DFT results

Within DD-r2SCANH, wurtzite zinc monoxide [P63mc, hexagonal] (biaxial ε_∥ = +0.8%, (10-10) plane) is found to have a theoretical E_g (direct) of 2.687 eV. When unstrained ZnO (P63mc) is measured, the band gap is 3.37 eV (300 K).
Within PBEsol+D3, NaSrP [F-43m, cubic] is found to have a theoretical E_g (direct) of 1.801 eV.
Within r2SCAN+SOC, TlGa2Al3As6 [P3m1, trigonal] is found to have a theoretical E_g (direct) of 0.296 eV.
CsLiTeCl6 [P312, trigonal] (pressure: 4 GPa) was studied in r2SCAN meta-GGA, where its theoretical E_g (direct) equals 2.727 eV.
Within MS-PBEl, Mg6ZnS2Se5 [R3m] is found to have a theoretical E_g (direct) of 2.519 eV.
In3GaAs3Sb [Pm, monoclinic] (under uniaxial strain of +1.5% in the [001] direction) was studied in HISS+SOC, where its theoretical E_g (direct) equals 0.153 eV, its elastic strain energy equals 2.104 meV per atom and its axial stress under uniaxial loading (tensile positive) equals 1.498 GPa.
Within HLE16, K4IClBr2 [I-4, tetragonal] is found to have a theoretical E_g (direct) of 5.577 eV.
Within BLYP, In3AlP3As [Cm] is found to have a theoretical E_g (direct) of 0.673 eV.